Relaxed structures from a DFT study of these cases:
- MoCl5 adsorbed on a full inhibitor layer of ethanol (bound by EtOH → C2H5O* + ½ H2; 5.4 per nm²) on bare Co(0001)
- the reaction MoCl5 → MoCl4* + Cl* at a full inhibitor layer of ethanol (bound by EtOH → C2H5O* + ½ H2; 5.4 per nm²) on bare Co(0001)
- the reaction [C2H5O]* + MoCl5 → Cl* + [C2H5O]MoCl4* at a full inhibitor layer of ethanol (bound by EtOH → C2H5O* + ½ H2; 5.4 per nm²) on bare Co(0001)
- the reaction MoCl5 → MoCl5* (between the inhibitors) at a full inhibitor layer of ethanol (bound by EtOH → C2H5O* + ½ H2; 5.4 per nm²) on bare Co(0001)
- MoCl5 adsorbed on a full inhibitor layer of ethanol (bound by EtOH → C2H5O* + ½ H2; 5.4 per nm²), less one molecule per cell, on bare Co(0001)
- the reaction [C2H5O]* + MoCl5 → Cl* + [C2H5O]MoCl4* at a full inhibitor layer of ethanol (bound by EtOH → C2H5O* + ½ H2; 5.4 per nm²), less one molecule per cell, on bare Co(0001)

They can include metastable forms and reference structures, such as a clean host or a free molecule. Learned potentials proposed many of the starting structures, and made any amorphous part.

A slab (C12ClCo112H30O6, net moment 202.3 μB), relaxed in r2SCAN+rVV10 with the first 56 atoms held:
161
Lattice="13.0347 0 0 -6.5174 11.2884 0 0 0 25" pbc="T T F"
Co 3.724 0.537 6
Co 10.242 0.537 6
Co -0.466 1.344 6
Co 6.052 1.344 6
Co 1.862 2.15 6
Co 8.38 2.15 6
Co 4.19 2.957 6
Co 10.707 2.957 6
Co 0 3.763 6
Co 6.517 3.763 6
Co 2.328 4.569 6
Co 8.845 4.569 6
Co -1.862 5.375 6
Co 4.655 5.375 6
Co 0.465 6.182 6
Co 6.983 6.182 6
Co -3.724 6.988 6
Co 2.793 6.988 6
Co -1.397 7.794 6
Co 5.121 7.794 6
Co 0.931 8.601 6
Co 7.448 8.601 6
Co -3.259 9.407 6
Co 3.259 9.407 6
Co -0.931 10.213 6
Co 5.586 10.213 6
Co -5.121 11.02 6
Co 1.397 11.02 6
Co 5.121 0.269 8.001
Co 11.638 0.269 8.001
Co 0.931 1.075 8.001
Co 7.448 1.075 8.001
Co 3.259 1.881 8.001
Co 9.776 1.881 8.001
Co -0.931 2.688 8.001
Co 5.586 2.688 8.001
Co 1.397 3.494 8.001
Co 7.914 3.494 8.001
Co 3.724 4.3 8.001
Co 10.242 4.3 8.001
Co -0.465 5.107 8.001
Co 6.052 5.107 8.001
Co 1.862 5.913 8.001
Co 8.38 5.913 8.001
Co -2.328 6.719 8.001
Co 4.19 6.719 8.001
Co 0 7.526 8.001
Co 6.517 7.526 8.001
Co -4.19 8.332 8.001
Co 2.328 8.332 8.001
Co -1.862 9.138 8.001
Co 4.655 9.138 8.001
Co 0.466 9.945 8.001
Co 6.983 9.945 8.001
Co -3.724 10.751 8.001
Co 2.793 10.751 8.001
Co 3.722 0.556 10.043
Co 0.456 6.185 10.038
Co -1.392 7.797 10.036
Co 0.955 8.603 10.038
Co -3.245 9.422 10.04
Co -0.918 10.22 10.027
Co 5.599 10.22 10.044
Co 1.397 11.036 10.022
Co 10.256 0.55 10.058
Co -0.448 1.349 10.079
Co 6.065 1.36 10.052
Co 8.4 2.149 10.068
Co 1.868 2.165 10.09
Co 4.212 2.973 10.073
Co 10.725 2.973 10.104
Co 0.011 3.772 10.07
Co 6.534 3.791 10.071
Co 2.338 4.572 10.072
Co 8.857 4.569 10.072
Co -1.849 5.377 10.07
Co 4.669 5.396 10.059
Co 6.998 6.189 10.061
Co -3.712 6.984 10.059
Co 2.804 7.002 10.074
Co 5.138 7.794 10.104
Co 7.463 8.608 10.054
Co 3.278 9.407 10.066
Co -5.107 11.021 10.051
Co 5.111 0.253 11.934
Co 1.815 5.931 11.93
Co 0.03 7.568 11.946
Co -4.133 8.347 11.929
Co 2.735 10.758 11.913
Co 11.592 0.236 12.025
Co 0.944 1.104 11.997
Co 7.457 1.051 12.021
Co 3.311 1.905 12.017
Co 5.63 2.694 11.98
Co 7.941 3.458 12.008
Co 10.197 4.315 12.041
Co 5.987 5.117 12.044
Co 8.393 5.912 12.018
Co -2.319 6.781 12.007
Co 6.556 7.6 12.019
Co -1.832 9.147 11.958
Co 0.468 9.943 11.956
Co 6.957 9.925 12.039
Co -3.657 10.754 12.024
Co 9.826 1.891 12.069
Co -0.874 2.666 12.062
Co 1.416 3.504 12.108
Co 3.72 4.349 12.056
Co -0.408 5.098 12.07
Co 4.136 6.724 12.061
Co 2.317 8.359 12.092
Co 4.668 9.164 12.056
O -1.873 5.433 13.399
O 6.999 6.218 13.388
O -5.087 11.051 13.371
O 11.223 1.575 13.452
O 2.931 3.185 13.458
O 3.75 8.123 13.45
Cl 6.881 2.332 13.903
C 3.282 3.04 14.839
C -1.97 5.886 14.756
C 7.103 6.478 14.786
H -2.011 6.982 14.75
C -4.902 11.075 14.788
C 11.196 1.446 14.871
H 8.007 7.08 14.941
C 3.651 8.276 14.865
H 3.547 1.991 15.013
H 4.18 3.639 15.023
H -3.86 10.806 14.998
H 10.973 0.4 15.109
H 1.454 0.812 15.133
H 10.293 3.375 15.129
H 0.13 5.812 15.125
H 2.142 6.777 15.063
H 6.238 7.082 15.081
H 2.986 9.124 15.064
H 7.364 9.105 15.112
H -0.833 1.675 15.246
H 9.154 2.029 15.207
H -2.917 5.519 15.166
H 4.646 8.527 15.25
H 6.151 10.379 15.237
H 8 4.584 15.294
H 3.792 6.17 15.268
C 10.157 2.353 15.484
H 1.235 2.923 15.479
H -0.717 4.32 15.542
H 6.249 4.627 15.481
C 3.123 7.007 15.486
C 7.185 10.118 15.468
H 1.934 4.536 15.583
C 7.162 5.211 15.602
C -0.787 5.408 15.558
C 2.143 3.477 15.724
H 10.241 2.347 16.574
H -0.866 5.744 16.595
H 3.025 7.113 16.569
H -5.709 10.144 16.552
H 7.279 5.462 16.66
H 2.388 3.305 16.775
